Simulation summary

Crystal & Space group & Case & Functional & Remark & Result \\
\hline
B82 Ni$_2$In & - & at 16 GPa & DFT (PBEsol) & doubtful: the average over energy may be far from the value at the Fermi level itself, and can even change the other way & density of states within about 0.2 eV of the Fermi level 0.593 states/eV per atom \\
ErNb & P-6m2 & - & revPBE & - & density of states within about 0.2 eV of the Fermi level 3.494 states/eV per atom; mean Fermi velocity 1.250 10⁵ m/s; spin polarisation near the Fermi level -63.51 %; largest spin moment on one atom 2.504 μB \\
tetragonal ZrLi & P4/nmm, No. 129 & - & LDA (VWN) & - & density of states within about 0.2 eV of the Fermi level 0.762 states/eV per atom; mean Fermi velocity 2.505 10⁵ m/s \\
trigonal WMoN$_2$ & P$\bar{3}$m1, No. 164 & - & LAK & - & density of states within about 0.2 eV of the Fermi level 0.417 states/eV per atom; mean Fermi velocity 7.638 10⁵ m/s \\
tetragonal HfNbCN & P4/mmm, No. 123 & - & r2SCAN meta-GGA & - & density of states within about 0.2 eV of the Fermi level 0.335 states/eV per atom; mean Fermi velocity 8.356 10⁵ m/s \\
tetragonal FePdB$_2$ & I$\bar{4}$m2, No. 119 & on the lattice of FeCoB2 & DFT (PBEsol) & - & density of states within about 0.2 eV of the Fermi level 0.578 states/eV per atom; spin polarisation near the Fermi level -69.65 %; largest spin moment on one atom 0.632 μB \\
hexagonal ZrCuPb & P6$_3$/mmc, No. 194 & - & LDA (VWN) & doubtful & density of states within about 0.2 eV of the Fermi level 0.357 states/eV per atom \\
tetragonal BaZrGa$_6$ & P4/mmm, No. 123 & - & DFT (PBE) & - & density of states within about 0.2 eV of the Fermi level 0.499 states/eV per atom \\